First-principles data

Se (C2) | vdW-DF-cx | bulk elastic modulus 39 GPa; vs experimental value: Se (phase not stated): bulk modulus 9.1 GPa (298 K, isothermal)
Bi₂Sn₂Ni₃(110) slab (C2/m), 7.7 Å thick film | PBEsol | ⟨dNN⟩ 2.552 angstrom | z_max − z_min of the slab's atomic positions 6.629 angstrom | minimum interatomic distance 2.525 angstrom
AlGa₄P₄As (Imm2) | PET-OMat-S (machine-learned potential) | bulk elastic modulus 73 GPa
Ga₃AlAsP₃ (R3m), neutral gallium monovacancy (V(Ga)), 32-atom supercell, referenced to the pure elements | PET-OMat-S (machine-learned potential) | ΔEf 4.05 eV
Ga₂In₄TeSe₅ (Cm), free-standing 2D crystal, 2-layer | PBE+D3(BJ) | EA 4.52 eV
AsSbSTe₂ (R3m), selenium substituting for sulfur (Se(S)), 1 in every 7 substituted | PBEsol | lattice parameter a 4.027 angstrom | average of the 6 shortest interatomic distances from the doping site 2.930 angstrom | change in average atomic volume 0.750 %
MoTi₃N₂ (C2) | PBEsol | N(E) within ~0.4 eV of EF 0.685 states/eV per atom
TiSiN₂O (Cc) | LDA (remark: doubtful: it includes the strain energy of another functional's geometry) | ΔEf -2.00 eV/atom